Simulation summary

Calculations on KFeSe2 in C2/c, monoclinic (ε_biax = -1.5% in the (001) plane) with DFT-PBEsol (remark: doubtful: the gap is so narrow that the bands may be inverted) yield an effective mass of electrons of 1.99 m₀.
With optB88-vdW, we obtain for Pb3BeS4 in P4/mmm, tetragonal (remark: doubtful: it includes the strain energy of another functional's geometry) a ΔEf of -0.56 eV atom⁻¹.